Compound, Functional, Remark, Result
a-SiO2/a-HfO2 interface with Li–Mg oxide interlayer (cation ratio 75:25), r²SCAN, a learned potential made the glass, threshold shift -0.869 V; added thickness 1.07 Å; energy per cation from its crystalline oxide -0.481 eV
Fd-3m YIr2(100) on P63mc GaN(11-20), r2SCAN+rVV10, this method failed a lab check: work of separation, work of separation 2.58 J/m²